PBEsol on r2SCAN geometries run on niobium disilicide in #180, antimony impurity atoms dissolved, chemical-potential range limited by precipitation of the pure elements or by vacancies forming spontaneously, without other compounds as competing phases (remark: the same calculation in r2SCAN missed its lab check) finished: equilibrium Ea for Si-vacancy-assisted diffusion from the ground-state site, Nb-rich = 2.34 eV, equilibrium activation energy Q for diffusion via Si vacancies in the Si-rich limit, measured from its lowest-energy site = 3.33 eV